Computed values

r²SCAN+rVV10 run on Sc2PTe2 [R-3m] finished: field gradient Vzz (Sc) = -0.95 ×10²¹ V/m², field gradient's asymmetry (Sc) = 0.00, quadrupole coupling size (Sc) = 5.06 MHz, highest NQR line (Sc) = 1.08 MHz, field gradient Vzz (P) = -0.51 ×10²¹ V/m², field gradient's asymmetry (P) = 0.00
r2SCAN meta-GGA run on Ni15Al4Sn [P4/mmm, tetragonal] finished: magnetisation = 0.20 T, spin polarisation at Fermi level = -62 %
r2SCAN meta-GGA run on TaPd6Sn [P4/mmm, tetragonal] finished: mean Bader basin volume (Ta) = 12.8 Å³, mean Bader basin volume (Pd) = 16.0 Å³, mean Bader basin volume (Sn) = 16.2 Å³
r2SCAN meta-GGA run on CaMg2Au2 [I4/mmm, tetragonal] finished: mean interband ε2 from 800 to 2500 nm = 36
r2SCAN meta-GGA run on Na2Ca2Ta3O10 [I4/mmm, tetragonal] finished: states at Fermi level with spin-orbit coupling = 0.10 per eV per atom, cohesive energy with spin-orbit coupling = 6.34 eV/atom
r2SCAN meta-GGA run on TaWC [P3m1] finished: plasma frequency = 5.84 eV, rms Fermi velocity = 7.28 ×10⁵ m/s, resistivity times mean free path = 11.0 ×10⁻¹⁶ Ω m², lowest plasma frequency = 5.62 eV, highest plasma frequency = 6.27 eV, resistivity times mean free path along best axis = 9.91 ×10⁻¹⁶ Ω m²
HSE06 hybrid DFT run on Sr3NiIrO6 [R-3c] finished: calculated band gap = 1.36 eV
r2SCAN meta-GGA run on BaPuO2N [P4/mmm, tetragonal] finished: energy of formation = -2.53 eV per atom